Computed values

Crystal, Symmetry, Functional, Wavenumber of the lowest-lying optical phonon at the Brillouin zone centre (negative if imaginary) [1/cm], Direction-averaged optical dielectric constant, Static refractive index n(0) averaged over directions
Cs1 P1 Sr1, "P4/nmm, tetragonal", PBEsol, 32.32, 6.144, 2.479